Simulation summary

Crystal & Space group & System & Functional & Remark & Result \\
\hline
otherwise clean GaSb(110) & - & reaction Cl* + H* → HCl(g) (recombinative desorption) at two bonded surface atoms (Ga-Cl and Sb-H), 1.58 nm² cell & ωB97M-V//r2SCAN+rVV10 & not checked against measurements & E_rxn to fully separated products 1.18 eV; surface reaction energy excluding product desorption 0.85 eV; desorption energy of the gas-phase product 0.33 eV \\
zircon-type ZrSiO₄ & - & Hᵢ-V(Si) associate, charge -3, atom: O with 2 Zr at 1.92 to 2.04 Å, 1.7 Å from the defect & PBEsol ΔSCF on r2SCAN geometries & such values missed their lab check & O 1s core-level shift relative to the perfect crystal -2.82 eV \\
antiparallel bilayer of GaSe-type AlS on PtS2 sliding from AbC AccA to AbC BaaB stacking & - & sites lettered from the bottom, anions in capitals, strained to a common lattice & optB86b-vdW & not checked against measurements; this method probably binds layers somewhat too strongly & interlayer binding energy (in AbC AccA stacking) 20.94 meV/Å²; sliding barrier height leaving AbC AccA stacking 18.16 meV per unit cell; sliding barrier normalized by interface area, starting from AbC AccA stacking 1.662 meV/Å²; sliding barrier out of AbC BaaB stacking 14.65 meV per unit cell \\
hexagonal lanthana & #164 & Si(La) center, charge 0, spin 1/2, about Cs symmetry, nucleus: La with 7 O at 2.39 to 2.85 Å, with the most spin, mean of 2 alike & HSE06 & hardly checked against measurements for such a metal; this charge is never the stable one; probably depends on the cell's size; the orbital term is left out, and may be large; the isotropic part lacks core polarization & A_iso(¹³⁹La) 32.5 MHz; ¹³⁹La dipolar hyperfine term A_dip (A∥ = A_iso + 2A_dip) 10.5 MHz \\
short-circuited Mo(110)/Hf₀.₅Zr₀.₅O₂(001)/Mo(110) capacitor with a polar Pca2_1 film & - & 8 cation planes thick, ordered alloy, bcc Mo strained to fit the film, abrupt single-domain model, polarization counted from cubic fluorite, with Mg in place of all the outermost cations and 1 O removed for each outermost cation at its top interface, polarized toward the top interface & LDA on r2SCAN+rVV10 geometries & the same calculation in HSE06 missed its lab check; the film became distorted at an interface & EC − EF at the interface that the polarisation points away from 1.39 eV; conduction-band offset from the electrode Fermi level (P toward the interface) 1.97 eV; EF − EV at the interface that the polarisation points away from 2.60 eV; EF − EV at the interface that the polarisation points towards 2.02 eV \\
amorphous In-Ga oxide (In:Ga = 1:2) & - & O atom (bonded to 1 In and 2 Ga; 3.80 Å from the defect) at an O vacancy with one H 3.6 Å away (charge -1; as H on metal; the missing O was bonded to 1 In and 2 Ga; the metals nearest to the vacant site are In at 1.5 Å, Ga at 1.7 Å, In at 2.5 Å, Ga at 3.0 Å and Ga at 3.3 Å) & HSE06 on r2SCAN geometries & such values missed their lab check; a learned potential made the glass; metals trap two of the electrons, and in HSE06 such forms are almost never as stable as charge +1 & ¹⁷O quadrupole coupling C_Q (eQV_zz/h) 4.93 MHz \\
amorphous In-Ga oxide (In:Ga = 1:1) & - & O atom (bonded to 2 In and 1 Ga; 3.59 Å from the defect) at interstitial H (charge +1; as a hydroxyl; nearest metals Ga at 2.4 Å, Ga at 2.5 Å, Ga at 2.5 Å, Ga at 2.6 Å and In at 3.2 Å) & LAK on r2SCAN geometries & such values missed their lab check; a learned potential made the glass & ¹⁷O quadrupole coupling C_Q (eQV_zz/h) 3.14 MHz \\
gas-phase dissociative ionization e⁻ + PdCl2(cod) → PdCl2⁺ + cod + 2 e⁻ & - & cod: 1,5-cyclooctadiene & PBE0-D3(BJ)//ωB97X-D3(BJ) & not checked against measurements & thermodynamic threshold energy at 0 K 13.04 eV \\
monoclinic hafnia & #14 & Sn(Hf)-F(O) associate, charge 0, spin 1/2, on the O site with 3 Hf at a mean 2.08 Å, about C1 symmetry, nucleus: O with 2 Hf at 2.04 to 2.06 Å and 1 Sn at 2.15 Å, 2.15 Å from the atom with the most spin & HSE06 & this charge is never the stable one & p-orbital spin population in the atom's PAW sphere 0.042 electrons \\
copper (Cu) & #225 & Mn-Ti complex formed by replacing two Cu atoms with one Mn and one Ti, 108-site supercell, 4.40 Å apart, on lattice sites 4.37 Å apart, sharing 2 host neighbours & r²SCAN & - & minimum Ti-Cu distance 2.57 Å; displacement of Ti from the ideal lattice site 0.01 Å \\
Ge(100)-(2×1):H,SH in which every dimer carries one SH and one H and every SH sits on the same side of the row & - & etch step (*Ge)2(*GeH)Ge(SH) + H2O(g) + H2O(g) → (*Ge)2(*GeH)Ge(OH) + H2O(g) + H2S(g) (H2O replacing SH, with a second H2O as the proton's relay), at a site where one Ge atom starts bonded to S at 2.26, Ge at 2.45, Ge at 2.46, Ge at 2.50 Å, 1.28 nm² cell & ωB97M-V//r2SCAN+rVV10 & not checked against measurements & ΔEco-ads of the two molecules prior to reaction (negative means binding) -1.01 eV; energy of the separated products relative to the separated reactants 0.48 eV; minimum ΔE_rxn over the sites sampled (separated reactants → separated products) 0.40 eV; reaction energy from the separated reactants to the adsorbed products, before desorption 0.29 eV; total desorption energy of both gaseous products 0.19 eV \\
rutile SnO2 & P42/mnm & S on O's site, charge +1, spin 1/2, about C2v symmetry, nucleus: Sn with 5 O at 1.91 to 2.08 Å and 1 S at 2.36 Å, 2.36 Å from the atom with the most spin & DD-PBE0 on HSE06 geometries & this charge is never the stable one; the isotropic part lacks core polarization & Fermi contact term of the ¹¹⁹Sn hyperfine interaction 109 MHz; anisotropic ¹¹⁹Sn hyperfine coupling constant b (A∥ = a + 2b) 3.93 MHz \\
amorphous In-Ga-Zn oxide (In:Ga:Zn = 1:2:1) & - & O atom (bonded to 1 In and 2 Ga at 1.83 to 2.13 Å), defect-free, quenched sample 8 & r2SCAN with semicore states & such values missed their lab check; a learned potential made the glass & ¹⁷O quadrupole coupling C_Q (eQV_zz/h) 5.84 MHz \\
hydroxylated (0001) surface of wurtzite ZnO with 5.6 bridging OH groups per nm² & - & O atom (in C4H13N2OSn; bonded to H and Sn, and to Zn of the surface; donating an H bond to O) of the adsorbed product of the step O-Sn(NMe2)3* + H2O → O-Sn(NMe2)2(OH)* + HNMe2 (earlier: Sn(NMe2)4 binds at O-H and loses NMe2 as HNMe2), coverage 0.92 per nm² & PBEsol ΔSCF on r2SCAN+rVV10 geometries & not checked against measurements; the slab has an unscreened polarization field; the product may have lower forms & ΔBE(O 1s) vs. gas-phase H₂O (reference O bonded to 2 H) -5.61 eV \\
amorphous InGaZnO₄ with 6.9 OH/nm² & - & band of the bend of OH bonded to two Zn (the higher in wavenumber of 2 such; one mode per cell) at the reacting site after the step O-H* + SiH3(NiPr2) → O-SiH3* + HNiPr2, 1.2 nm² cell & rev-vdW-DF2 & not checked against measurements; one small patch, and a learned potential made the glass; the product may have lower forms & absolute IR intensity A per cell (E-field perpendicular to the surface) 0.1 km/mol \\
α-cristobalite SiO2(101) with 4.9 single silanols per nm² & - & Si atom (in C5H14OSbSeSi; bonded to 3 C and Se) of the adsorbed product of the step O-Sb(OEt)2* + Se(SiMe3)2 → O-Sb(OEt)(Se(SiMe3))* + SiMe3(OEt) (earlier: Sb(OEt)3 binds at O-H and loses OEt as EtOH), coverage 0.61 per nm² & r2SCAN ΔSCF on r2SCAN+rVV10 geometries & not checked against measurements; the product may have lower forms & initial-state part of the Si 2p3/2 shift (relative to Si bonded to 3 C and Se in gaseous Se(SiMe3)2) 0.55 eV \\